DFT results

Within PBEsol, a (110)-oriented surface of MgRhSb (space group F-43m, No. 216) (10.9-Å-thick slab) is found to have a N(E) within ~0.2 eV of EF of 0.687 states/eV per atom.
A (001)-oriented surface of rock salt yttrium monoantimonide (15.3-Å-thick slab) was studied in r²SCAN+rVV10, where its N(E) within ~0.2 eV of EF equals 0.082 states/eV per atom.